First-principles data

crystal & symmetry & case & theory & remark & result \\
\hline
trigonal Au1 Li2 Mg3 & P$\bar{3}$m1 & neutral Mg vacancy (14-fold site), simulation box of 36 atoms & PBEsol & - & near-Fermi-level density of states (DOS, window half-width ≈ 0.4 eV) 0.373 states/eV per atom \\
monoclinic Ca1 Li2 Rb1 Se4 & Cm & - & LDA & doubtful & near-Fermi-level density of states (DOS, window half-width ≈ 0.4 eV) 0.204 states/eV per atom \\
monoclinic TiAl (titanium monoaluminide) & C2/m & - & PBEsol & - & near-Fermi-level density of states (DOS, window half-width ≈ 0.4 eV) 0.666 states/eV per atom \\
TaMoC2 & P-6m2 & - & LDA & - & near-Fermi-level density of states (DOS, window half-width ≈ 0.4 eV) 0.527 states/eV per atom \\
SrPtSb & P-6m2 & neutral Sb vacancy, under +0.75% of biaxial strain in the (0001) plane (on the ordered crystal's own axes), 24-atom cell & PBE & - & near-Fermi-level density of states (DOS, window half-width ≈ 0.4 eV) 0.530 states/eV per atom \\
rhombohedral Li7 Si4 Zn1 & R3m & pair in the close arrangement & LDA & - & near-Fermi-level density of states (DOS, window half-width ≈ 0.4 eV) 0.197 states/eV per atom \\
hexagonal Cs3 N2 Y3 & P$\bar{6}$2m & S dopant on a N site, 1 out of 6 & PBEsol & - & near-Fermi-level density of states (DOS, window half-width ≈ 0.4 eV) 1.076 states/eV per atom \\
hexagonal Mo1 Nb1 Se8 W2 & P$\bar{6}$m2 & As dopant on a Se site (site 3 of 4), 1 out of 24 & GFN1-xTB (tight binding) & - & near-Fermi-level density of states (DOS, window half-width ≈ 0.4 eV) 0.391 states/eV per atom \\
orthorhombic Al1 B4 Mg1 & Immm & Hg dopant on an Al site, 1 out of 4 & LAK & - & near-Fermi-level density of states (DOS, window half-width ≈ 0.4 eV) 0.150 states/eV per atom \\
NbSi5C6 & P3m1 & B substituting for C (site 3 of 6), 4.17% B & PBE & - & near-Fermi-level density of states (DOS, window half-width ≈ 0.4 eV) 0.164 states/eV per atom \\
NiAs-type NiBi & P63/mmc & - & PBE & - & near-Fermi-level density of states (DOS, window half-width ≈ 0.4 eV) 0.664 states/eV per atom \\
monoclinic Hf1 Se4 Sn1 & P2/m & - & PBE+D3(BJ) & doubtful & near-Fermi-level density of states (DOS, window half-width ≈ 0.4 eV) 0.224 states/eV per atom \\
Ti2S3Te & P3m1 & - & PBE+D3(BJ) & - & near-Fermi-level density of states (DOS, window half-width ≈ 0.4 eV) 0.628 states/eV per atom \\
hexagonal Re1 Si1 Ti1 & P$\bar{6}$2m & neutral Ti vacancy, simulation box of 27 atoms & PBE & - & near-Fermi-level density of states (DOS, window half-width ≈ 0.4 eV) 0.519 states/eV per atom \\
FeB4 & Pnnm & Mo substituting for Fe, 1 in 8 & revTPSS & - & near-Fermi-level density of states (DOS, window half-width ≈ 0.4 eV) 0.305 states/eV per atom \\
TaNbN2 & P-6m2 & V substituting for Ta, 1 in 9 & r2SCAN & - & near-Fermi-level density of states (DOS, window half-width ≈ 0.4 eV) 0.174 states/eV per atom \\
triclinic Hf1 N6 Ti3 Zr2 & P1 & - & optB88-vdW & - & near-Fermi-level density of states (DOS, window half-width ≈ 0.4 eV) 0.401 states/eV per atom \\
trigonal Hf1 N3 Zr2 & P$\bar{3}$m1 & Na dopant on a Hf site, with 25% sodium & RPBE & - & near-Fermi-level density of states (DOS, window half-width ≈ 0.4 eV) 0.276 states/eV per atom \\
trigonal Mo1 S1 Se3 Ta1 & P3m1 & N dopant on a S site, 1 out of 4 & PBE & - & near-Fermi-level density of states (DOS, window half-width ≈ 0.4 eV) 0.417 states/eV per atom \\
A15 triniobium germanide & Pm$\bar{3}$n & - & PW91 & doubtful & near-Fermi-level density of states (DOS, window half-width ≈ 0.4 eV) 1.025 states/eV per atom \\
monoclinic Pt3 S2 Se6 Ta1 & Pm & Sb dopant on a S site (next to 2 Pt and 1 Ta), 1 out of 6 & GFN1-xTB (tight binding) & - & near-Fermi-level density of states (DOS, window half-width ≈ 0.4 eV) 0.350 states/eV per atom \\
orthorhombic C4 Nb1 Ta2 V1 & Pmm2 & - & r2SCAN & - & near-Fermi-level density of states (DOS, window half-width ≈ 0.4 eV) 0.411 states/eV per atom \\
hexagonal nickel monoantimonide & - & (11$\bar{2}$0)-oriented surface, 7.8 Å thick layer & revPBE & - & near-Fermi-level density of states (DOS, window half-width ≈ 0.4 eV) 0.636 states/eV per atom \\
Si3C2Ge & Imm2 & P substituting for C, 10% P & PBE & - & near-Fermi-level density of states (DOS, window half-width ≈ 0.4 eV) 0.148 states/eV per atom \\
trigonal C1 Ge1 Si1 & P3m1 & - & r2SCAN & - & near-Fermi-level density of states (DOS, window half-width ≈ 0.4 eV) 0.176 states/eV per atom \\
tetragonal Ca1 Cu2 O4 Sr1 & I4/mmm & Au dopant on a Cu site, with 25% gold & PBE & - & near-Fermi-level density of states (DOS, window half-width ≈ 0.4 eV) 0.177 states/eV per atom \\
Pt2Al3 & P-3m1 & neutral Pt-on-Al antisite (11-fold site), under -0.8% of biaxial strain in the (0001) plane, 45-atom cell & r2SCAN & - & near-Fermi-level density of states (DOS, window half-width ≈ 0.4 eV) 0.208 states/eV per atom \\
orthorhombic Al2 Nb1 Sb2 Sc1 & F222 & - & LDA & - & near-Fermi-level density of states (DOS, window half-width ≈ 0.4 eV) 0.491 states/eV per atom \\
Hf4Zr4C3N5 & P1 & neutral Hf vacancy (site 4 of 4), 32-atom cell & PBEsol & - & near-Fermi-level density of states (DOS, window half-width ≈ 0.4 eV) 0.217 states/eV per atom \\
TiTaTe4 & P-3m1 & Zr substituting for Ti, 1 in 4 & TPSS & - & near-Fermi-level density of states (DOS, window half-width ≈ 0.4 eV) 0.537 states/eV per atom \\
Ru2Ir5Co5 & P3m1 & - & LDA & - & near-Fermi-level density of states (DOS, window half-width ≈ 0.4 eV) 1.259 states/eV per atom; spin polarization near E$_{F}$ -0.96 %; largest local magnetic moment (spin contribution) 1.379 μB \\
hcp elemental ruthenium & P6$_{3}$/mmc & Co at a substitutional site, with 2.78% cobalt & PBE & doubtful: the k-mesh, or the interpolation on it, may be too coarse & near-Fermi-level density of states (DOS, window half-width ≈ 0.4 eV) 0.844 states/eV per atom \\